Computed values

Ru₂Cu (R32), keeping the Ru₂Pt lattice | r²SCAN+D3(BJ)+SOC | mean density of states in a window of roughly ±0.2 eV centred on EF: 1.353 states/eV per atom
La3YIn4O12 (Pm) | SevenNet-0 (machine-learned potential) | polycrystalline shear wave velocity: 2.740 km/s | Debye characteristic temperature from elastic data: 377.8 K